formula & symmetry & case & functional & mean electron effective mass [electron masses] & observed \\
\hline
lithium titanyl arsenate & P2$_1$/c & - & r2SCAN+rVV10, without spin-orbit coupling, over all directions & 4.36 & - \\
trirutile-type Al$_2$TeO$_6$ & - & - & r2SCAN+rVV10 & 0.48 & - \\
CsKAgNbS$_4$ & Fdd2 & - & r2SCAN+rVV10 & 2.42 & - \\
Ca4Sb6O13 & Amm2 & - & DFT (r2SCAN) & 0.68 & - \\
Na$_3$TeF & Pm$\bar{3}$m & carriers: electrons & HSE06 with spin-orbit coupling where it matters & 0.26 & - \\
GaAl$_3$Ge$_4$As$_4$O$_{24}$ & P$\bar{3}$ & - & r2SCAN+rVV10 & 0.35 & - \\
carborundum & P4$_2$/mnm & - & r2SCAN, without spin-orbit coupling, over all directions & 0.37 & SiC (alpha, wurtzite, P63mc): electron mass = 0.6 m_e (300 K) \\
GaVCl$_3$ & R3c & - & r2SCAN+rVV10 & 1.53 & - \\
InSnAsO$_6$ & P$\bar{3}$1c & - & r2SCAN+rVV10 & 0.23 & - \\
Cs$_5$HI$_4$ & P4/m & - & r2SCAN+rVV10 & 0.68 & - \\
KTb$_2$I$_7$ & C2/m & - & r2SCAN+rVV10 & 4.00 & - \\
rocksalt burnt lime & - & - & r2SCAN+rVV10 & 0.57 & CaO (phase not stated): electron mass = 0.5 m_e (700 K, Hall mobility) \\
Li$_2$MgGeS$_4$ & I$\bar{4}$ & - & r2SCAN, without spin-orbit coupling, over all directions & 1.07 & - \\
Sn3(SO4)2(SeO4)4 & P-1 & - & r2SCAN+rVV10 & 0.61 & - \\
InVF3 & Pm-3m & - & r2SCAN+rVV10 & 0.42 & - \\
Cm$_3$TaO$_7$ & Cmcm & - & r2SCAN+rVV10 & 2.64 & - \\
strontium hexagallate & P6$_3$mc & - & HSE06 with spin-orbit coupling where it matters, over all directions & 0.29 & - \\
Ca4CdO5 & I4/m & - & HSE06 with spin-orbit coupling where it matters, over all directions & 0.42 & - \\
MgZn2BeS4 & Pc & - & r2SCAN, without spin-orbit coupling, over all directions & 0.29 & - \\
LiAlSi$_2$N$_4$ & Pc & - & DFT (r2SCAN) & 0.43 & - \\
CaSb$_2$O$_4$ & P4$_2$/mbc & - & DFT (r2SCAN) & 1.02 & - \\
Na6Ta4O13 & P21 & - & DFT (r2SCAN) & 0.51 & - \\
PbGaF$_7$ & P2$_1$ & - & r2SCAN+rVV10 & 0.47 & - \\
Mg$_8$Zn$_3$GaSe$_{12}$ & Cm & - & r2SCAN, without spin-orbit coupling, over all directions & 0.48 & - \\
MgBeSi$_2$N$_4$ & Pc & - & DFT (r2SCAN) & 0.51 & - \\
indium orthophosphate & Pnma & carriers: electrons & HSE06 with spin-orbit coupling where it matters, over all directions & 0.42 & - \\
CaSnF$_6$ & P2$_1$/c & - & DFT (r2SCAN) & 0.80 & - \\
MgSnF6 & R-3 & - & DFT (r2SCAN) & 0.70 & - \\
Mg$_3$Te$_2$Se & Cc & - & r2SCAN+rVV10 & 0.21 & - \\
Mg$_9$Zn$_2$O$_{10}$(OH)F & R$\bar{3}$m & - & r2SCAN+rVV10, without spin-orbit coupling, over all directions & 0.51 & - \\
BeGa$_{23}$Nb$_5$PO$_{48}$ & Cm & - & r2SCAN, without spin-orbit coupling, over all directions & 2.18 & - \\
Mg4ZnO5 & I4/m & - & HSE06 with spin-orbit coupling where it matters, over all directions & 0.36 & - \\